We ran HSE06 on the Sb_Sn-V_Sn associate in rutile tin dioxide (charge -2, spin 1/2, about C1 symmetry, nucleus: Sn with 6 O at 2.02 to 2.08 Å, 2.06 Å from the atom with the most spin) (remark: not fully relaxed; the isotropic part lacks core polarization) and found that its isotropic ¹¹⁹Sn hyperfine coupling constant A_iso is 246 MHz and its axial component b of the tin-119 hyperfine tensor (A∥ = A_iso + 2b) is 5.32 MHz.